{"formula": "SnO2:Br (P42/mnm, 2.08% of the O sublattice, [Br] = 1.1×10²¹ cm⁻³)", "case": "periodic array of neutral dopants, at the undoped r2SCAN lattice, site symmetry m, no spin-orbit coupling", "xc": "LAK on r2SCAN geometries", "remark": "the same calculation in HSE06 missed its lab check; another form is close in energy, and other methods may prefer it", "Fermi level position above the VBM [eV]": 3.469, "shift of the absorption edge to higher energy [eV]": 1.467, "m*_opt (electrons) [mₑ]": 0.409, "unscreened plasma frequency [eV]": 1.97}
{"formula": "clean In-adatom InN(0001)-(2×2) surface", "case": "reaction SiH4(g) → SiH3* + H* (dissociative adsorption; SiH3 goes to the In adatom and H to the In rest atom) at an adatom and the nearest rest atom (bare In and bare In), 1.30 nm² simulation cell", "xc": "r2SCAN+rVV10", "change in zero-point energy on adsorption, before reaction [eV]": 0.02}
{"formula": "organosilicate glass (SiCOH) with one methyl group to three Si (modelled as Si30C10O55H30)", "case": "reaction Si-CH3 + HF → Si-F + CH4 of one molecule with one Si-CH3 bond, at one 1.84 Å bond picked as typical, with the attacked Si bonded to 3 O and 1 C, and the leaving C to 3 H and 1 Si at angles of 111°, 111° and 111° to the bond", "xc": "rev-vdW-DF2 on r2SCAN+rVV10 geometries", "remark": "barely checked against measurements; the glass is a bond-switching model; probably about 0.2 eV too low, to judge by coupled cluster on molecules", "energy of the transition state with respect to the separated reactants (free molecule and glass) [eV]": 1.38, "barrier height from the molecule's lowest-energy configuration adjacent to the bond [eV]": 1.90}
{"formula": "hydroxylated bixbyite In2O3(111) surface with a bridging OH density of 3.4 nm⁻²", "case": "reaction O-H* + Hf(NEtMe)4 → O-Hf(NEtMe)3* + HNEtMe (first ligand exchange), 1.78 nm² simulation cell", "xc": "HSE06-D3(BJ)//r2SCAN+rVV10", "remark": "not checked against measurements", "E_ads before reaction (negative = bound) [eV]": -2.13, "reaction energy ΔE, separated reactants → separated products [eV]": -1.05, "E_rxn at the most stable site found (separated products vs. separated reactants) [eV]": -2.54, "product-complex energy relative to the separated reactants (products adsorbed, not yet desorbed) [eV]": -2.20, "energy required to desorb the gaseous product [eV]": 1.15}
{"formula": "MoOCl4* → MoCl4* + O* on Mo(110) precovered with 5.3 NH/nm²", "case": "periodic surface cell of 1.12 square nanometres", "xc": "optB88-vdW//rev-vdW-DF2", "remark": "the same calculation in rev-vdW-DF2 missed its lab check on clean surfaces' barriers; the layer rearranges into a higher form than its reference, and a lower one may exist; a pose with a barely broken bond is lower; an adsorbed state may be short-lived; it may split as it lands", "reaction barrier measured from the adsorbed reactant [eV]": 0.14}
{"formula": "conversion of Si(NH2)3(NHSiF3) and H2O to SiF3(NH2) and Si(OH)(NH2)3 in an aqueous medium", "case": "non-ionized species at 1 mol·L⁻¹ in pure water, solvent not modeled explicitly", "xc": "ωB97M-V/SMD//B3LYP-D4", "remark": "checked against only a few measurements", "free-energy change ΔG from reactants to products at 25 °C [kJ mol⁻¹]": -38.8, "ΔrE (electronic) [kJ mol⁻¹]": -18.6}
{"formula": "monoclinic (P21/c) Hf0.5Zr0.5O2 with P on 12.5% of the cation sites and compensating vacancies on 3.12% of the cation sites", "case": "stress-free, one quasi-random Zr14Hf13P4O64 cell", "xc": "DFT-LDA", "remark": "not checked against measurements", "average high-frequency dielectric constant ε∞": 4.85}
{"formula": "non-crystalline In-Zn oxide of metal composition In:Zn = 5:1", "case": "O atom (bonded to 3 In and 1 Zn; 2.61 Å from the defect) at an O vacancy holding two H (charge 0; as two H on metals; the missing O was bonded to 3 In; nearest metals In at 2.0 Å, In at 2.1 Å, In at 2.3 Å, In at 2.8 Å and In at 3.3 Å)", "xc": "DFT (r2SCAN)", "remark": "not checked against measurements; a learned potential made the glass; with the core hole its sign may differ", "initial-state contribution to the O 1s binding energy shift from the average over O atoms in the defect-free film [eV]": 0.17, "O 1s binding energy shift without final-state effects, relative to the same atom in the absence of the defect [eV]": 0.02}
{"formula": "L10 CuAu", "sg": "#123", "xc": "LAK", "remark": "not checked against measurements; the lattice has imaginary phonons at 295 K in one or more functionals", "ballistic-limit conductance per cross-sectional area, current crossing the (001) plane [×10¹⁵ S/m²]": 0.874, "ballistic-limit conductance per cross-sectional area, current crossing the (100) plane [×10¹⁵ S/m²]": 1.01, "ballistic-limit conductance per cross-sectional area, current crossing the (110) plane [×10¹⁵ S/m²]": 0.963, "ballistic-limit conductance per cross-sectional area, current crossing the (101) plane [×10¹⁵ S/m²]": 0.929, "ballistic-limit conductance per cross-sectional area, current crossing the (111) plane [×10¹⁵ S/m²]": 0.980, "⟨G/A⟩ in the ballistic limit, averaged over all plane normals [×10¹⁵ S/m²]": 0.955}
{"formula": "MoO2Cl2 adsorbed on aminated monoclinic HfO2(001), with 3.8 bridging NH2 and 3.8 bridging OH per nm²", "case": "not dissociated, surface concentration 0.95E14 cm-2", "xc": "HSE06-D3//r2SCAN+rVV10", "remark": "not checked against measurements; the surface is metastable, as it has a lower form", "energy of adsorption, negative when adsorption is favorable [eV]": -2.14}
{"formula": "BaCuN", "sg": "C2/c", "case": "r2SCAN structure, axes b < c < a", "xc": "LAK + Boltzmann transport with a constant mean free path", "remark": "the same calculation in r2SCAN missed its lab check; its Fermi surface is small, so slight doping could change this greatly; it has a gap, or nearly one, in some functional, so may be no metal; so anisotropic that a polycrystal's value can lie far from the mean", "apparent carrier concentration from the magnitude of the mean Hall coefficient at 295 K [×10²² cm⁻³]": 0.00387, "Hall mobility per nm of mean free path at 295 K [cm²/Vs]": 8.34}
{"formula": "gaseous GeMeF2", "case": "name: difluoro(methyl)germanium", "xc": "ωB97M-V without VV10//ωB97X-D3(BJ)", "remark": "not checked against measurements", "mean static electronic polarizability volume α′ [Å³]": 6.64}
{"formula": "intermediate in the aqueous cleavage of the B-O bond of [B(OH)3-OSiH3]⁻ (a cluster model of borosilicate glass) by H3PO4", "case": "3 further explicit waters, etchant at 1 mol/L, dissociative path; at this point: with the bond broken and nothing in its place", "xc": "B3LYP-D4/C-PCM", "B–O(leaving group) distance [Å]": 4.180}
{"formula": "sapphire (Al2O3)", "case": "substitutional Ca on the Al site adjacent to H at an interstitial site, charge +1, C1 symmetry, local vibrational mode: the 3rd highest of 3, a bend or wag of H across its bond to O", "xc": "DFT (r2SCAN)", "mode kinetic energy fraction on the defect H": 0.82, "fraction of the mode's kinetic energy on one O atom 0.99 Å from the defect H atom": 0.08, "inclination to the c axis of the motion of the hydrogen atom in the defect [°]": 68}
{"formula": "O vacancy with added NH near the interface of amorphous Al2O3 on amorphous InGa3Zn2O8", "case": "z = 0.7 Å into amorphous Al2O3, with z = 0 at interface 1", "xc": "hybrid DFT (HSE06)", "remark": "one site in one model; a lower structure may be missing; includes a wider rearrangement of the stack; not checked against measurements", "reaction energy for passivation with N2 and H2 molecules as sources and sinks of atoms (negative if exothermic), EF at mid-gap of amorphous InGa3Zn2O8 [eV]": 1.47, "reaction energy of defect + NH3 → passivated defect + H2 (negative if exothermic), Fermi level at mid-gap of amorphous InGa3Zn2O8 [eV]": 2.58}
{"formula": "WCl2Br⁻ formation by electron attachment to gas-phase WCl2Br2 with loss of a neutral bromine atom", "xc": "PBE0-D3(BJ)//ωB97X-D3(BJ)", "remark": "not checked against measurements", "reaction threshold energy from thermochemistry at 0 K [eV]": 1.40}
{"formula": "reaction B(SH)(g) + e⁻ → B⁻(g) + SH(g)", "xc": "r2SCAN-D4//ωB97X-D3(BJ)", "remark": "not checked against measurements", "reaction threshold energy from thermochemistry at 0 K [eV]": 3.49}
{"formula": "4H-SiC", "sg": "P63mc", "case": "S on Si's site, on the quasi-cubic site of Si, net spin 0 μB at charge 0 and 1 μB at charge -1, in a metastable form at charge 0", "xc": "hybrid DFT (HSE06)", "mass-weighted structural difference ΔQ = (Σ mi ΔR_i²)^½ between charge states 0 and -1 [amu^½ Å]": 0.84, "largest atomic displacement between the 0 and -1 charge states [Å]": 0.11}
{"formula": "amorphous In-Ga-Zn oxide (In:Ga:Zn = 2:2:1)", "case": "Ga atom (bonded to 4 O at 1.85 to 1.90 Å), defect-free, quenched sample 3", "xc": "LAK on r2SCAN geometries", "remark": "such values missed their lab check; a learned potential made the glass; the sign means little, as η is near 1", "C_Q(⁷¹Ga) [MHz]": 14.0}
{"formula": "a shorted capacitor of tetragonal (P4mm) PbTiO3 (001) between RuO2-ended SrRuO3(001) electrodes", "case": "17 cation planes thick, ending in PbO, cubic perovskite SrRuO3 strained to fit the film, abrupt single-domain model, with Ba in place of all the outermost cations at its top interface, polarized toward the top interface", "xc": "r2SCAN+rVV10", "remark": "not checked against measurements; carriers spilled into the film in r2SCAN+rVV10, so barriers and fields reflect a pinned band edge, not the interface", "ratio of the out-of-plane polarization in the middle of the film to that of the bulk [%]": 54}
{"formula": "β-Si3N4(0001) with 6.0 NH2 and 6.0 NH per nm²", "case": "etch step (*N)2GeF2 + H2O(g) → (*N)GeF2(OH) + *NH (H2O breaking the Ge-N back bond; once the site has reacted with 1 HF; Ge in place of the reacting Si atom; the site also has a dative bond to *NH2), 1.50 nm² cell", "xc": "rev-vdW-DF2//r2SCAN+rVV10", "remark": "not checked against measurements; other bonds change too", "net energy change from non-interacting reactants to product at the preferred site among those tested [eV]": -0.54}
{"formula": "an O vacancy in amorphous Ga-Zn oxide (Ga:Zn = 2:1)", "case": "168-atom sample no. 4", "xc": "HSE06 (relaxed in HSE06) + transition-state theory with r2SCAN prefactors", "remark": "a learned potential made the glass; not checked against measurements", "log10 D (cm²/s) at 100 °C, q = +2": -20.2, "log10 D (cm²/s) at 200 °C, q = +2": -16.1, "log10 D (cm²/s) at 300 °C, q = +2": -13.5, "log10 D (cm²/s) at 400 °C, q = +2": -11.7}
{"formula": "a single Ru adatom on Ru(0001) with Ti in a quarter of its top layer", "xc": "transition-state theory on PBEsol with r2SCAN+rVV10's prefactor", "remark": "not checked against measurements; the added element's arrangement is assumed", "adatom hop rate per path along the easy diffusion direction at 25 °C [s⁻¹]": 1.7, "adatom hop rate per path along the easy diffusion direction at 100 °C [s⁻¹]": 510, "adatom hop rate per path along the easy diffusion direction at 250 °C [s⁻¹]": 350000, "adatom hop rate per path along the easy diffusion direction at 400 °C [s⁻¹]": 1.3e+07}
{"formula": "low quartz (SiO2)", "case": "substitutional As on the O site, M_tot = 0 μ_B at q = +1, M_tot = 1 μ_B at q = 0", "xc": "hybrid DFT (HSE06)", "remark": "the spin is unsure; a lower state was found", "mass-weighted structural difference ΔQ = (Σ mi ΔR_i²)^½ between charge states +1 and 0 [amu^½ Å]": 3.89, "largest atomic displacement between the +1 and 0 charge states [Å]": 0.31}